Experiment gives AlSb (zincblende, F-43m) a formation enthalpy of -50.4 kJ/mol (298.15 K).
Task: estimate the DFT-PBEsol result for AlSb (aluminum antimonide) (P63/mmc).
Answer: ΔEf 0.0 eV per atom

Q: What does DFT-PBE give for Ti2PtNiSi2 (titanium platinum nickel silicide) (P21/m) (remark: doubtful: it includes the strain energy of another functional's geometry)?
A: The ΔEf is -0.9 eV per atom.